Simulation summary

Compound, Symmetry, System, Theory, Result
BN, F-43m, "C_N-C_N, charge state -1, total spin 1/2, approximate point group C2v", r²SCAN on HSE06 geometries, total spin-up minus spin-down population of the B atoms 0.26 electrons; total spin-up minus spin-down population of the C atoms 0.48 electrons; total spin-up minus spin-down population of the N atoms 0.26 electrons
Si2N2O, Cmc21, "B_Si-C_N, -1 charge state, S = 1/2, symmetry close to C1", PBEsol on HSE06 geometries, total spin-up minus spin-down population of the B atoms 0.00 electrons; total spin-up minus spin-down population of the C atoms 0.74 electrons; total spin-up minus spin-down population of the N atoms 0.10 electrons; total spin-up minus spin-down population of the O atoms 0.08 electrons; total spin-up minus spin-down population of the Si atoms 0.07 electrons